near-interfacial V_Si center in a Si2N2O-on-Si(001) stack, 5.2 Å into Si from interface 1, 4-fold Si-coordinated site
functional: r2SCAN meta-GGA
remark: one site in one model; shallow levels aren't counted; a nearby site is lower; a lower state of another sort isn't counted
equilibrium trap charge state with E_F at E_v of Si: 0.00 e
most stable charge state for a Fermi level at the Si conduction-band edge: -1 e

interstitial H near the HfSiO4/Si(001) interface, 0.2 Å into the amorphous HfSiO4 from interface 2, the lower (001) face of Si against HfSiO4, bonded to 2 Si at charge +1, bonded to 1 Si at charge -1
functional: HISS
remark: one site in one model; shallow levels aren't counted
equilibrium trap charge state with E_F at E_v of Si: 1 e
most stable charge state for a Fermi level at the Si conduction-band edge: -1 e

P occupying a lattice site of Si with additional H near the interface between a film of HfO2 and its Si(001) substrate, interface 1 (HfO2 on the upper Si(001) face), 0.4 Å into the Si
functional: HISS
remark: one site in one model; shallow levels aren't counted; the passivant doesn't stay bonded at the defect; includes a wider rearrangement of the stack
equilibrium trap charge state with E_F at E_v of Si: 2 e
most stable charge state for a Fermi level at the Si conduction-band edge: -2 e

P_Si with additional H near the SiO2/Si(001) interface of model 3, z = 3.4 Å into Si, with z = 0 at interface 1
functional: r2SCAN meta-GGA
remark: one site in one model; shallow levels aren't counted
equilibrium trap charge state with E_F at E_v of Si: 2 e
most stable charge state for a Fermi level at the Si conduction-band edge: 0.00 e

B_Si near the Si4O5N2/Si(001) interface, z = 1.1 Å into Si, with z = 0 at interface 1
functional: HISS
remark: one site in one model; shallow levels aren't counted
equilibrium trap charge state with E_F at E_v of Si: 1 e
most stable charge state for a Fermi level at the Si conduction-band edge: -1 e

near-interfacial V_Si center in an Al2O3-on-Si(001) stack, in Si, d = 4.6 Å from interface 1 (top Si(001) face/Al2O3), site CN = 4 (Si)
functional: HSE06 hybrid DFT
remark: one site in one model; shallow levels aren't counted; the defect moves or rebonds away from this site; a nearby site is lower; a lower state of another sort isn't counted; includes a wider rearrangement of the stack
equilibrium trap charge state with E_F at E_v of Si: 0.00 e
most stable charge state for a Fermi level at the Si conduction-band edge: -2 e